Simulation summary

RPBE gives the (001) surface of Ni4PdPt3 (P4mm) an adsorption energy of H by RPBE of -0.33 eV, an adsorption energy of S by RPBE of -1.614 eV and an adsorption energy of H less that of S by RPBE of 1.28 eV.
RPBE predicts that the (010) Ca2Ni3Ga5 surface (Ibam, no. 72) has an adsorption energy of H by RPBE of -0.12 eV, an adsorption energy of CO by RPBE of -0.878 eV and an adsorption energy of H less that of CO by RPBE of 0.76 eV.
RPBE gives the (110) ScHf2Sb surface (I-4, no. 82) (slab: large) an adsorption energy of H by RPBE of -0.88 eV.
RPBE gives the (010) Cu2GeTe2S surface (Imm2, no. 44) (remark: relaxed again to a volume 9% larger than its try's) an adsorption energy of H by RPBE of 0.54 eV, an adsorption energy of OOH by RPBE of 4.35 eV and an adsorption energy of H less that of OOH by RPBE of -3.81 eV.
RPBE gives the (001) surface of ZnMoTeO6 (P21212) an adsorption energy of H by RPBE of 0.60 eV.
RPBE predicts that the (113) surface of MnNi9Ga2 (P4/mmm) has an adsorption energy of H by RPBE of -0.61 eV.
RPBE gives the (100) Ag2HgSiTe2Se2 surface (C2, no. 5) (remark: relaxed again to a volume 12% larger than its try's) an adsorption energy of H by RPBE of 0.83 eV.
RPBE predicts that the (20-1) La2AlGe2 surface (C2/c, no. 15) has an adsorption energy of H by RPBE of -0.26 eV, an adsorption energy of NH2 by RPBE of -0.62 eV and an adsorption energy of H less that of NH2 by RPBE of 0.36 eV.
RPBE predicts that the (11-20) TmAgTe2 surface (P3m1, no. 156) (remark: relaxed again to a volume 8% larger than its try's) has an adsorption energy of H by RPBE of 1.07 eV.
RPBE predicts that the (10-10) NbMn2 Laves phase surface has an adsorption energy of H by RPBE of -0.86 eV, an adsorption energy of CH3 by RPBE of 0.08 eV and an adsorption energy of H less that of CH3 by RPBE of -0.93 eV.
RPBE gives CaPt5As (R-3, no. 148) (remark: −0.79 eV on another face) an adsorption energy of H by RPBE of -0.33 eV.
RPBE predicts that Ta3C (R-3m) has an adsorption energy of H by RPBE of -1.19 eV, an adsorption energy of N by RPBE of -3.47 eV and an adsorption energy of H less that of N by RPBE of 2.28 eV.
RPBE gives the (100) Re4As5S4 surface (F-43m, no. 216) an adsorption energy of H by RPBE of -0.40 eV, an adsorption energy of NH by RPBE of 1.61 eV and an adsorption energy of H less that of NH by RPBE of -2.01 eV.
RPBE gives the (112) Mg3CuGa3 surface (Imm2, no. 44) an adsorption energy of H by RPBE of -0.05 eV.
RPBE gives the (210) NiIrSi surface (Pnma, no. 62) an adsorption energy of H by RPBE of -0.492 eV.
RPBE predicts that the (13-1) Ni7Pt5 surface (P2, no. 3) has an adsorption energy of H by RPBE of -0.38 eV.
RPBE gives Zr15N16 (P-1, no. 2) an adsorption energy of H by RPBE of -0.03 eV.
RPBE gives TmCu4Ge2 (P42/mnm) an adsorption energy of H by RPBE of -0.20 eV.
RPBE predicts that PdAg2Au2 (C2/m, no. 12) (slab: large) has an adsorption energy of H by RPBE of 0.03 eV, an adsorption energy of S by RPBE of -0.371 eV and an adsorption energy of H less that of S by RPBE of 0.40 eV.
RPBE predicts that the (10-10) surface of Nb3Te4 (P63/m) (slab: large) has an adsorption energy of H by RPBE of -0.87 eV, an adsorption energy of N by RPBE of -1.67 eV and an adsorption energy of H less that of N by RPBE of 0.79 eV.
RPBE gives the (010) zirconium monogermanide surface (Cmcm, no. 63) an adsorption energy of H by RPBE of 0.35 eV.
RPBE gives the (0001) PrPt4B surface (P6/mmm, no. 191) an adsorption energy of H by RPBE of -0.66 eV, an adsorption energy of S by RPBE of -2.046 eV and an adsorption energy of H less that of S by RPBE of 1.39 eV.
RPBE gives the (100) NaCl-type manganese mononitride surface an adsorption energy of H by RPBE of 0.07 eV, an adsorption energy of OH by RPBE of 0.49 eV and an adsorption energy of H less that of OH by RPBE of -0.43 eV.
RPBE predicts that the (001) surface of AgHg2GaTe4 (I-42m) (remark: relaxed again to a volume 10% larger than its try's) has an adsorption energy of H by RPBE of 1.14 eV.